Simulation summary

Task: estimate the DFT-r2SCAN result for an O atom (bonded to 3 Ga and 1 Zn; 3.09 Å from the defect) at interstitial H (charge +1; as a hydroxyl; nearest metals Ga at 2.3 Å, Zn at 2.4 Å, Zn at 2.5 Å, Ga at 2.6 Å and Zn at 3.2 Å) in a-InGaZnO₄ obtained at a quenching rate of 3 K ps⁻¹ (remark: not checked against measurements; a learned potential made the glass; without the cell's charged background, about 0.2 eV higher per unit of positive charge; with the core hole its sign may differ).
Answer: O 1s XPS binding energy shift (initial-state approximation) referenced to the mean of all O sites in the defect-free film 0.52 eV and initial-state contribution to the O 1s binding energy shift, referenced to the same atom with no defect present -0.04 eV